First-principles data

When BiSc3S6 in P21/m is calculated with r²SCAN, the ⟨q_Bader⟩(Bi) is 1.45 e, the ⟨q_Bader⟩(Sc) is 1.89 e and the ⟨q_Bader⟩(S) is -1.18 e. We ran r2SCAN+rVV10 on monoclinic C4H14CdCl2N2O5S in P21 and found that its stiffness matrix element C11 is 39.3 GPa, its stiffness matrix element C12 is 16.6 GPa, its stiffness matrix element C13 is 22.6 GPa, its stiffness matrix element C22 is 46.6 GPa, its stiffness matrix element C23 is 18.1 GPa and its stiffness matrix element C33 is 47.2 GPa. When orthorhombic Sc2InN in Cmcm is calculated with r²SCAN, the absorptive part of the interband relative permittivity at 3 eV is 14 and the absorptive part of the interband relative permittivity at 5 eV is 7.8. When C4H6LiN3O6 in P-1 is calculated with r2SCAN+rVV10 shifted to the HSE06 gap, the RI at 589 nm (vibration direction 44° from b) is 1.45, the n(589 nm) at 41° from c is 1.80 and the RI at 589 nm (vibration direction 46° from b) is 1.85. We ran r²SCAN on orthorhombic TaNbMo in Fmm2 and found that its average Bader volume per Ta atom is 17.4 Å^3, its average Bader volume per Nb atom is 16.5 Å^3 and its average Bader volume per Mo atom is 17.6 Å^3. We ran r²SCAN on Hf3VZn8 in R3m and found that its shear modulus of elasticity is 75.2 GPa, its Young's modulus (Y) is 187 GPa, its negative ratio of transverse to axial strain is 0.25, its calculated density is 9.85 g/cm3, its bulk modulus is 123 GPa and its universal elastic anisotropy index is 0.01. When monoclinic Sr8RhAu2 in C2/m is calculated with r²SCAN, the stiffness matrix element C11 is 39.2 GPa, the stiffness matrix element C12 is 16.9 GPa, the stiffness matrix element C13 is 15.5 GPa, the stiffness matrix element C22 is 34.1 GPa, the stiffness matrix element C23 is 15.8 GPa and the stiffness matrix element C33 is 33.4 GPa. We ran r2SCAN+rVV10 shifted to the HSE06 gap on NpCCl in C2/m and found that its static index of refraction (electronic only) is 3.97, its clamped-ion dielectric permittivity ε(∞) is 15.8, its refractive index n (λ = 589 nm) is 3.21, its long-wavelength birefringence is 1.651, its birefringence Δn at 589 nm is 1.719 and its E_onset (direct absorption, α = 1/μm) is 0.52 eV. We ran r²SCAN on trigonal BiSnIrO6 in P-31c and found that its shortest Ir–O bond length is 1.97 Å, its shortest Sn–O bond length is 2.07 Å and its shortest Bi–O bond length is 2.37 Å. When orthorhombic Ir5Ga3 in Cmmm is calculated with r²SCAN, the D(EF) with spin-orbit interaction is 0.67 per eV per atom. When C10H10Cl2HgN6O2 in P-1 is calculated with r2SCAN+rVV10, the oxygen electric field gradient (Vzz) is -13.8 ×10²¹ V/m², the O quadrupolar asymmetry parameter ηQ is 0.46, the magnitude of the O quadrupole coupling constant is 8.51 MHz, the highest ν_NQR(O) is 2.46 MHz, the chlorine electric field gradient (Vzz) is 10.9 ×10²¹ V/m² and the Cl quadrupolar asymmetry parameter ηQ is 0.82. We ran r²SCAN on orthorhombic Rb2AgBrF8 in Immm and found that its per-atom electron population of the occupied Rb(4p) states is 6.0, its occupied Rb 4p band centre relative to the VBM is -7.92 eV, its per-atom electron population of the occupied Ag(4d) states is 8.9, its occupied Ag 4d band centre relative to the VBM is -3.72 eV, its per-atom electron population of the occupied Br(4p) states is 3.3 and its occupied Br 4p band centre relative to the VBM is -3.75 eV. When BaZr2O5 in C2/m is calculated with r²SCAN, the stiffness matrix element C46 is -12.8 GPa. When monoclinic Ni3Rh3Ir2 in C2/m is calculated with r²SCAN, the enthalpy of formation is 0.0 eV/atom. When rhombohedral Ta6W in R-3 is calculated with r²SCAN, the hyperbolic window width is 0.00 eV and the absorptive part ε2 of the interband dielectric function averaged from 800 to 2500 nm is 18. We ran r2SCAN+rVV10 on chalcopyrite CdSnAs2 in I-42d and found that its volume-normalized absorption cross section of a small nanosphere in water (400–700 nm) is 9.6 μm²/μm³ and its volume-normalized absorption cross section of a small nanosphere in water (700–1350 nm) is 1.7 μm²/μm³.